Compound & Space group & Case & Functional & Remark & Result \\
\hline
α-LaS₂ & - & - & HSE06 with spin–orbit coupling & - & undoped carriers of each sign (600 K) 1.5e+14 per cm³ \\
C2H6N4O4PRb & Fdd2 & - & r²SCAN+rVV10 & - & rms displacement along one axis at 0 K (Rb) 0.053 Å; rms displacement along one axis at 0 K (C) 0.058 Å; rms displacement along one axis at 0 K (P) 0.047 Å; rms displacement along one axis at 0 K (O) 0.068 Å; rms displacement along one axis at 0 K (N) 0.069 Å; rms displacement along one axis at 0 K (H) 0.133 Å \\
tetragonal HgLiRbS₂ & I4̄m2 & - & r²SCAN+rVV10 & - & field gradient Vzz (Hg) 3.83 ×10²¹ V/m²; field gradient's asymmetry (Hg) 0.00; quadrupole coupling size (Hg) 35.8 MHz; highest NQR line (Hg) 17.9 MHz \\
Ba2Ni3O8 & C2/m & - & GW (G0W0 from r²SCAN) & - & theoretical least direct gap 1.74 eV; quasiparticle weight at valence top 0.65; quasiparticle weight at conduction bottom 0.66; theoretical band gap with spin-orbit coupling 1.55 eV; theoretical least direct gap with spin-orbit coupling 1.74 eV \\
RuIrB2 & P-6m2 & - & r2SCAN meta-GGA & - & quadrupole coupling size (Ir) 317 MHz; highest NQR line (Ir) 159 MHz; field gradient Vzz (B) 0.03 ×10²¹ V/m² \\
Ba3AlS5 & I4/mcm & - & r²SCAN with spin–orbit coupling & - & magnetic anisotropy constant -0.030 MJ/m³; magnetic anisotropy energy -0.045 meV per magnetic atom \\
tetragonal Fe₅USi₃ & P4/mmm & - & r2SCAN meta-GGA & - & states at the Fermi level 0.69 per eV per atom \\
orthorhombic AuAg₁₄Cu & Amm2 & Mössbauer hyperfine parameters of 197Au & r2SCAN meta-GGA & - & quadrupole splitting (Au) -0.11 mm/s \\
triclinic MoIrSe₄ & P1 & - & r²SCAN+rVV10 & - & mean Bader basin volume (Ir) 16.2 Å³; mean Bader basin volume (Mo) 13.3 Å³; mean Bader basin volume (Se) 24.8 Å³ \\
TiMo4Cr & C2/m & - & r²SCAN with spin–orbit coupling & - & orbital moments (spins along [0.41 0 1], Ti) -0.004 μB; orbital moments (spins along [0.41 0 1], Cr) -0.006 μB; orbital moments (spins along b, Cr) -0.004 μB \\
orthorhombic PtNiTa & Ama2 & - & r2SCAN meta-GGA & - & field gradient's asymmetry (Ta) 0.16 \\
tetragonal Pd₉Ni₂Mn & P4/mmm & - & r²SCAN with spin–orbit coupling & - & magnetic anisotropy constant -0.47 MJ/m³; magnetic anisotropy energy -0.17 meV per magnetic atom \\
SrCrAtO6 & P312 & - & r²SCAN shifted to the HSE06 gap & - & direct absorption at 589 nm 48 per μm \\
monoclinic HfO2 & P21/c & Ba on Hf's site next to C on O's site & HSE06 hybrid DFT & Ba_Hf–C_O(-1) is lower with its parts further apart & transition level above valence band (+1/-1) 3.40 eV; transition level below conduction band (+1/-1) 2.32 eV \\
monoclinic Bi₂Si₂O₇ & C2/m & Pb dopant on a Bi site, growth conditions giving the lowest defect formation energy & r²SCAN with HSE06 band edges & - & formation energy with Fermi level at valence band top (charge +1) -0.22 eV \\
hexagonal ordered W₀.₇₅Mo₀.₂₅S₂ & P6̄m2 & hole-type charge carriers & r²SCAN with spin–orbit coupling & The undoped crystal's own electrons and holes change the coefficient by 10 μV/K or more up to 10¹⁸ per cm³ at 900 K, and the second set's often at heavier doping and lower temperature too. Those values hang on the gap, and on giving electrons and holes the same relaxation time. r2SCAN usually makes a gap too narrow. HSE06 gives these bands a gap of 1.29 eV & Seebeck coefficient at 300 K (doping 1e+19 per cm³) 247 μV/K; Seebeck coefficient at 300 K (doping 1e+21 per cm³) 40 μV/K \\
Ti7Al6 & R-3m & - & r2SCAN meta-GGA & - & Curie Weiss temperature -28 K \\
tetragonal RhRb₂Br₂Cl₄ & I4/mmm & - & HSE06 hybrid DFT & - & theoretical band gap 0.74 eV \\
trigonal Ru₂SrO₆ & P3̄1m & 3d core orbital of ruthenium, reference: ruthenium, in space group 194 & r2SCAN meta-GGA & - & binding energy from the valence band top 281.73 eV; binding energy shift 1.73 eV; screening part of the shift 0.38 eV \\
P63/mmc AuSn(10-11) on F-43m InSb(100) & - & - & r²SCAN+rVV10 & - & interface dipole 0.14 eV \\
LaCo2GaN & Cmcm & - & r²SCAN with spin–orbit coupling & - & orbital moments (spins along [1 −0.24 0], La) -0.006 μB; orbital moments (spins along [1 −0.24 0], Co) 0.075 μB \\
tetragonal IrTiY & P4/nmm & Mössbauer hyperfine parameters of 193Ir & r2SCAN meta-GGA & - & quadrupole splitting (Ir) 0.69 mm/s; field gradient Vzz (Ir) 4.45 ×10²¹ V/m²; field gradient's asymmetry (Ir) 0.00 \\
monolayer BiOCl on RhTe2 & - & - & r²SCAN+rVV10 with HSE06 band edges & this method failed a lab check: a barrier's change between two contacts, against spectra & electron barrier 0.339 eV \\
triclinic Rh₂Ca₁₃ & P1̄ & - & r2SCAN meta-GGA & - & electrons outside the atoms per formula unit 0.50 \\
Cd4Te3S & Pmm2 & - & r²SCAN+rVV10 & - & rms displacement at 298 K (Cd, a) 0.155 Å; rms displacement at 298 K (Cd, b) 0.152 Å; rms displacement at 298 K (Cd, c) 0.163 Å; rms displacement at 298 K (Te, a) 0.139 Å; rms displacement at 298 K (Te, b) 0.132 Å; rms displacement at 298 K (Te, c) 0.143 Å \\
tetragonal RuBaB & P4/nmm & - & r²SCAN+rVV10 & - & energy above hull 0.0 meV/atom; cohesive energy 5.36 eV/atom; states at Fermi level 0.54 per eV per atom; unenhanced Sommerfeld coefficient 3.78 mJ/(mol K²); density 5.47 g/cm³ \\
orthorhombic GaCdON & Pca2₁ & O-site vacancy & r²SCAN with HSE06 band edges & further charges may be stable & transition level below conduction band (+2/0) 0.65 eV \\
tetragonal Mn₂VTi₃ & P4/mmm & - & r2SCAN meta-GGA & - & magnetic moment 0.42 μB per atom \\
Mn3Ni7Ge2 & I4/mmm & - & r²SCAN with spin–orbit coupling & - & magnetic anisotropy constant -0.70 MJ/m³; magnetic anisotropy energy -0.062 meV per magnetic atom \\
tetragonal Fe₂Ca₃O₅Cl₂ & I4/mmm & - & r²SCAN with spin–orbit coupling & - & magnetic anisotropy constant -0.31 MJ/m³; magnetic anisotropy energy -0.16 meV per magnetic atom \\
film of P6̄m2 MoC(101̄0) on Fm3̄m PbS(100) & - & - & r²SCAN+rVV10 with HSE06 band edges & this method failed a lab check: a barrier's change between two metals on one substrate & electron barrier 0.14 eV \\
tetragonal Ni₈Ta & I4/mmm & - & r²SCAN with spin–orbit coupling & - & orbital moments (spins along c, Ta) -0.005 μB \\